Computed values

ZrPd4Zn5 (P4/mmm), (110) surface, 4.3 Å film by BEEF-vdW (remark: doubtful: it includes the strain energy of another functional's geometry) → surface energy per unit area 1.2 J m-2